With rev-vdW-DF2, we obtain for a sheet of monoclinic As3F3Ni2P2 in Cm (2 layers) (remark: doubtful) a WF of 4.81 eV.
Calculations on Mn substituting for Co in Ti2FeCo in P4/mmm (25% Mn) with AM05 yield a DOS within ~0.4 eV of E_F of 0.674 states/eV per atom, a spin polarisation in the vicinity of the Fermi level of 12.71 %, a net spin magnetisation per cell of 1.103 μB and a maximum atom-resolved spin moment of 0.387 μB.
With PET-OMAD-S (machine-learned potential), we obtain for a neutral W monovacancy (V(W)) (site 2 of 2) in orthorhombic MoSi8W3 in Cmmm (36-atom cell, from the pure elements) a formation energy of 3.37 eV.
Calculations on monoclinic N6Sc5Y(1 0 0) in C2/m (14.6 Å film) with DFT-PBE yield a surface energy σ of 2.73 J/m².
With PET-OMat-S (machine-learned potential), we obtain for Sc substituting for Ti in Ti2CGe MAX phase in P63/mmc (1 in 16) a substitution energy of 0.39 eV.
With DFT-r2SCAN, we obtain for a (110) film of sodium lanthanum oxide (NaLaO2) (about 8 Å thick, with Dy for the outermost La) a calculated energy band gap of 1.36 eV.
With PET-OMAD-S (machine-learned potential), we obtain for rhombohedral As4Ga7Sb3 in R3 a heat of formation of -0.22 eV/atom.
Calculations on La2MnCoSn2 in P-4m2 with DFT-r2SCAN yield a magnetization M of 0.94 Bohr magnetons per atom.
Calculations on a neutral C monovacancy (V(C)) in rhodochrosite (manganese(II) carbonate) (40-atom cell, from the pure elements) with DFT-PBE yield a formation energy of 3.34 eV.
With DFT (LDA), we obtain for a Sb atom occupying a Ge lattice site (Sb(Ge)) in tetragonal CGe2Si in P-4m2 (1 in 16) a DOS within ~0.4 eV of E_F of 0.134 states/eV per atom.
With r2SCAN+rVV10, we obtain for L10 NiPt in P4/mmm a calculated energy band gap of 0.00 eV. In experiments on Pt0.5Ni0.5 (alloy, disordered fcc, Fm-3m), the band gap is 0 eV (a metal, no gap).
With DFT (LDA), we obtain for monoclinic CHf2N3V2(0 1 0) in C2/m (6.1 Å film) (remark: doubtful: it includes the strain energy of another functional's geometry) a surface energy σ of 3.15 J/m².
Calculations on a neutral Hf vacancy in HfWO5 in Pmma (28-atom cell) with vdW-DF2 yield a net spin magnetisation per cell of 4 μB and a maximum atom-resolved spin moment of 1.126 μB.
Calculations on wurtzite magnesium telluride(10-10) (16.0 Å film) with HSE06@PBE yield a calculated energy band gap of 3.16 eV. In experiments on bulk MgTe (β, wurtzite, P63mc), the band gap is 3.49 eV (direct).
Calculations on Ga5P3NAs in Cm with PBE+D3(BJ) (remark: doubtful: the gap is so narrow that the bands may be inverted) yield an electron effective mass of 0.05 mₑ.
With MACE-MPA-0 (machine-learned potential), we obtain for trigonal CN2Nb2Ti in P-3m1 a bulk elastic modulus of 297 GPa.
With DFT-PBE, we obtain for the (11-20) surface of ZnHgSTe in R3m (4.3 Å film) a surface energy σ of 0.13 J/m².
Calculations on a (100) film of tin antimonide (SnSb) (about 9 Å thick, with Pb for the outermost Sn) with DFT-PBE yield an avg. NN distance r_NN of 3.060 Å, a thickness between the outermost atoms of 6.206 Å and a separation between a replacement atom and the closest atom in the rest of the thin film of 3.129 Å.
With MACE-MPA-0 (machine-learned potential), we obtain for orthorhombic CoCs4MnS4 in I222 a S-wave velocity of the polycrystalline material of 1.356 km/s and a Debye temperature from elastic constants of 140.8 K.
Calculations on spinel Mn ferrite with PBE+U (remark: not the ground state) yield a DOS within ~0.4 eV of E_F of 0.301 states/eV per atom, a spin polarisation in the vicinity of the Fermi level of 6.63 % and a maximum atom-resolved spin moment of 4.465 μB. Measurements on it find an ordered moment of 4.6 μB (spinel, for Mn, 4.2 K, tetrahedral A site, neutron diffraction).
Calculations on M'-yttrium tantalate(0 1 0) (16.3 Å film) with HSE06@PBE yield an IP of 8.84 eV.
With r2SCAN+D3(BJ), we obtain for a neutral Ta monovacancy (V(Ta)) in hexagonal S2Se2TaW in P-6m2 (24-atom cell, from the pure elements) a formation energy of 5.88 eV.
Calculations on trigonal CdMgS4Zn2 in P3m1 with DFT-PBE yield an a-axis lattice constant of 3.972 Å and a cell length c of 13.07 Å.
With DFT (LDA), we obtain for zinc-blende gallium(III) nitride(1 1 0) in F-43m (7.9 Å film) an electron affinity (EA) of 4.42 eV. As measured, GaN (P63mc) has an electron affinity of 4.1 eV.